Q: What does DD-RSH-CAM give for a Sb_Si center in Al₂SiO₅ (Pnnm) (substituted fraction x = 1/4)?
A: The computed HOMO-LUMO gap is 3.921 eV and the total spin moment m_s of the cell is 1 Bohr magnetons.

Task: estimate the DFT-HSE06 result for a neutral Br interstitial in LiBrF4 (I-4) (48-atom cell).
Answer: computed HOMO-LUMO gap 0.000 eV

Q: What does HISS give for Ge substituting for Fe in Cs4Fe2O5 (C2/c) (1 in 8) (remark: not the ground state)?
A: The computed HOMO-LUMO gap is 2.399 eV, the total spin moment m_s of the cell is 34 Bohr magnetons and the maximum local spin moment is 3.932 Bohr magnetons.

Task: estimate the DFT (LDA) result for IrZrScMg (F-43m).
Answer: computed HOMO-LUMO gap 0.000 eV